Computed values

Task: estimate the PBEsol ΔSCF on r²SCAN+rVV10 geometries result for a surface Mg atom (bonded to 5 O, and to C of the adsorbate; level with the adsorbate-free surface's top heavy atom) beside intact adsorbed AlMe3 on bare MgO (100) substrate (coverage 0.71 per nm²) (remark: its lab check passed, but had no case like this).
Answer: magnesium 2p3/2 core-electron binding energy shift (ΔCEBE) from the same level in the substrate 0.65 eV